First-principles data

With HISS, we obtain for Na3Fr2I5 (space group No. 12) a volume of 44.7 Å3/atom.

With PET-MAD-S 1.6 (machine-learned potential), we obtain for ordered Si0.5Ge2.5P4 (space group No. 9) a lowest zone-center optical phonon frequency (negative if imaginary) of 60.26 cm^-1.

Calculations on ordered Sr0.75Ca0.25Se2 (space group No. 3) (+1.6% uniaxial strain along [001]) with TPSSh yield a calculated Eg of 1.35 eV.

Calculations on AlCdSiN3 (space group No. 4) (-1.5% biaxial strain in the (100) plane) with PBEsol+D3(BJ) yield a calculated direct gap Eg,dir of 2.916 eV.

Measurements on CsI (CsCl structure, Pm-3m) at ambient pressure find a = 4.562 Å (x-ray diffraction). Measurements on CsI (Pm-3m) at ambient pressure find a density of 4.51 g/cm³ (298 K, unactivated). With DFT (r2SCAN), we obtain for CsCl-type CsI (at 0.5 GPa) a unit cell dimension a of 4.557 Å, a theoretical density of 4.560 g/cm3, a ⟨dNN⟩ of 3.946 Å, a minimum first-shell distance around Cs of 3.946 Å, a longest Cs bond length in the first coordination shell of 3.946 Å and a ΔV/V of -3.659 %.

With PET-OMAD-S (machine-learned potential), we obtain for MgCd3SeTe3 (space group No. 160) a lowest zone-center optical phonon frequency (negative if imaginary) of 25.29 cm^-1, a lattice thermal conductivity (κxx + κyy + κzz)/3 at 300 K of 3.819 W/mK, a lattice contribution to the thermal conductivity normal to the c axis at 300 K of 4.359 W/mK, a lattice contribution to the c-axis thermal conductivity at 300 K of 2.741 W/mK and a directionally averaged lattice thermal conductivity at 300 K without isotope scattering of 3.870 W/mK.

With DFT (r2SCAN), we obtain for Lu2Li2STe3 (space group No. 5) a volume of 32.6 Å3/atom.

Calculations on AlSiCN (space group No. 156) (-2.4% uniaxial strain along [11-20], other dimensions held) with DFT (PBEsol) yield a strain energy per atom of 8.713 meV/atom and an axial stress under uniaxial loading (tensile positive) of -11.23 GPa.

Calculations on La4Ge2Br3Cl (space group No. 8) with PET-MAD-S 1.6+D3(BJ) (machine-learned potential) yield a bulk modulus K of 26 GPa.

With MACE-MPA-0 (machine-learned potential), we obtain for Lu3ScS8 (space group P1) a volume of 21.4 Å3/atom.

With HSE12s, we obtain for Mg2Hf4CN (space group P-3m1) a volume of 17.8 Å3/atom.

With DFT (LDA), we obtain for GaCu2CaGe (space group No. 107) a density of electronic states g(E) within roughly 0.2 eV on either side of the Fermi level of 0.394 states/eV per atom.